Simulation summary

calcite-type AlBO3 / HSE06 hybrid DFT / total magnetic moment per atom: 0.00 Bohr magnetons per atom
In4Sn3O12 (P-1) / HSE06 hybrid DFT / total magnetic moment per atom: 0.00 Bohr magnetons per atom
PtAg (P-6m2) / r2SCAN meta-GGA / total magnetic moment per atom: 0.00 Bohr magnetons per atom
RbLa2CuS4 (Cmcm, orthorhombic) / r2SCAN meta-GGA / total magnetic moment per atom: 0.00 Bohr magnetons per atom
In2Sn3Bi2 (Pnnm) / r²SCAN+rVV10 / total magnetic moment per atom: 0.00 Bohr magnetons per atom
CdMnGa4S8 (P-4, tetragonal) / r²SCAN+rVV10 / total magnetic moment per atom: 0.00 Bohr magnetons per atom
InSiTe3 (P-31m, trigonal) / HSE06+D3 / total magnetic moment per atom: 0.00 Bohr magnetons per atom
YbAu2 (I4/mmm, tetragonal) / r2SCAN meta-GGA / total magnetic moment per atom: 0.00 Bohr magnetons per atom
zircon-type TmVO4 / r2SCAN meta-GGA (remark: 4f moments left out) / total magnetic moment per atom: 0.00 Bohr magnetons per atom
TiNiIr2 (Cmmm, orthorhombic) / r2SCAN meta-GGA / total magnetic moment per atom: 0.00 Bohr magnetons per atom
Pd6Ag2P (Fm-3m, cubic) / r2SCAN meta-GGA / total magnetic moment per atom: 0.00 Bohr magnetons per atom
BaAg2GeS4 (P3121) / r2SCAN meta-GGA / total magnetic moment per atom: 0.00 Bohr magnetons per atom
CuCd2InS4 (I-42m) / HSE06 hybrid DFT / total magnetic moment per atom: 0.00 Bohr magnetons per atom
Y4Se3 (Cmmm, orthorhombic) / r2SCAN meta-GGA / total magnetic moment per atom: 0.00 Bohr magnetons per atom
PdSe (P42/mmc, tetragonal) / r2SCAN meta-GGA / total magnetic moment per atom: 0.00 Bohr magnetons per atom
InS (Pnnm, orthorhombic) / r2SCAN meta-GGA / total magnetic moment per atom: 0.00 Bohr magnetons per atom
Ni2SbTe (P-6m2, hexagonal) / DFT (PBEsol) / total magnetic moment per atom: 0.00 Bohr magnetons per atom
YAlSe3 (R3m, rhombohedral) / r²SCAN+rVV10 / total magnetic moment per atom: 0.00 Bohr magnetons per atom
LaScCu2Si2 (P-3m1, trigonal) / r2SCAN meta-GGA / total magnetic moment per atom: 0.00 Bohr magnetons per atom
Ta3O7F (Cmm2) / r2SCAN meta-GGA / total magnetic moment per atom: 0.00 Bohr magnetons per atom
Cd5Al2Te8 (I-4m2, tetragonal) / r²SCAN+rVV10 / total magnetic moment per atom: 0.00 Bohr magnetons per atom
Pr6Ni2N (C2/m) / r2SCAN meta-GGA (remark: 4f moments left out; the magnetic order is undecided) / total magnetic moment per atom: 0.07 Bohr magnetons per atom
Th5BS4 (I4/m) / r2SCAN meta-GGA / total magnetic moment per atom: 0.00 Bohr magnetons per atom
BiTaO4 (Pbcn) / r²SCAN+rVV10 / total magnetic moment per atom: 0.00 Bohr magnetons per atom
ZrNiB4 (Cmmm, orthorhombic) / r2SCAN meta-GGA / total magnetic moment per atom: 0.00 Bohr magnetons per atom
RbNa2NbO4 (I-42m) / r2SCAN meta-GGA / total magnetic moment per atom: 0.00 Bohr magnetons per atom
chalcopyrite LiInSe2 / HSE06 hybrid DFT / total magnetic moment per atom: 0.00 Bohr magnetons per atom
YMgIn (P-62m, hexagonal) / r2SCAN meta-GGA / total magnetic moment per atom: 0.00 Bohr magnetons per atom
NbVGeC (P-3m1) / r2SCAN meta-GGA / total magnetic moment per atom: 0.00 Bohr magnetons per atom
Ti2V(PO4)3 (Cmcm, orthorhombic) / r²SCAN+U / total magnetic moment per atom: 0.00 Bohr magnetons per atom
CuCrTiS4 (Imma) / r2SCAN meta-GGA / total magnetic moment per atom: 0.00 Bohr magnetons per atom
Ba5Bi3O (Fmmm) / r2SCAN meta-GGA / total magnetic moment per atom: 0.00 Bohr magnetons per atom